First-principles data

Compound, Symmetry, System, Method, Remark, Result
tungstenite (WS2), P63/mmc, Ni incorporated on the W sublattice (Ni_W), r²SCAN+rVV10 with HSE06 band edges, -, "no-phonon line energy for electron trapping by the defect in charge state 0 0.88 eV; Franck–Condon shift for electron capture at charge 0 0.08 eV; ⟨ħω⟩ (e⁻ capture, initial q = 0) 26 meV; Huang–Rhys factor S (lower bound, electron capture, q = 0) 3.0; classical barrier height E_b for radiationless electron capture at defect charge 0 2.06 eV; emission peak energy for radiative electron capture in charge state 0 0.80 eV"
rhombohedral YScN2, R-3m, "(21-34) surface plane, YScN2-terminated, with YScN2 beneath", r²SCAN, -, direction-averaged surface stress (tensile positive) 0.8 N/m
orthorhombic Ca2Al2O5, Ima2, "N incorporated on the O sublattice (N_O), Wyckoff 8c, x = 0.14, y = 0.06, z = 0.48, in the chemical potential limit that most favors the defect", r²SCAN with HSE06 band edges, further charges may be stable, formation energy at the VBM for charge state +3 0.82 eV; formation energy at the VBM for charge state +2 0.67 eV; formation energy at the VBM for charge state +1 1.50 eV; formation energy at the VBM for charge state 0 2.23 eV; formation energy at the VBM for charge state -1 4.25 eV
rhombohedral CsYbS2, R-3m, "(10-11) surface plane, terminated by a half layer of Cs, with S beneath", r²SCAN+rVV10, -, surface energy per unit area 0.59 J/m2
2H-MoS2, P63/mmc, "Si interstitial (Si_i), in the growth limit that most favours this defect", r²SCAN+rVV10 with HSE06 band edges, -, formation energy at the VBM for charge state +2 1.96 eV; formation energy at the VBM for charge state +1 2.77 eV; formation energy at the VBM for charge state -2 6.27 eV
Sr3CuIrO6, C2/c, "(110) surface, ending in SrO over O, from the bulk band edges", r²SCAN, -, E_vac − E_VBM 3.34 eV
alpha-AlF3, R-3c, "(10-10) surface plane, F-terminated, with AlF beneath, from the bulk band edges", HSE06, -, E_vac − E_VBM 13.12 eV
hexagonal CeNi2Al3, P6/mmm, "(10-11) surface plane, terminated by a half layer of Al, with Ni beneath", r²SCAN, -, "Al surface-atom displacement along the outward normal, referenced to the slab center -0.06 Å"
rhombohedral Pb3SnBr8, R-3m, -, r²SCAN+rVV10, -, monolayer EA 4.08 eV; overall nucleus-to-nucleus thickness of the 2D sheet 3.40 Å; layer strain upon isolation from the bulk -0.9 %; bulk layer spacing d 6.23 Å; shortest distance between atoms in adjacent layers 3.86 Å
orthorhombic Eu2AuGe3, Fmmm, "(111) surface plane, terminated by 2 Ge, with 2 Eu beneath", r²SCAN, -, surface energy per unit area 0.79 J/m2
α-quartz SiO2, -, Hf–B defect pair (Hf_Si–B_Si), PBE0, -, binding energy for B_Si[0] + Hf_Si[0] -> (B_Si-Hf_Si)[0] (energy released on pairing) 0.43 eV; binding energy for B_Si[-1] + Hf_Si[0] -> (B_Si-Hf_Si)[-1] (energy released on pairing) 0.27 eV
hexagonal NaPt3B, P6/mmm, "(10-11) surface plane, Na-terminated, with 3 Pt beneath", r²SCAN, -, work function φ 3.56 eV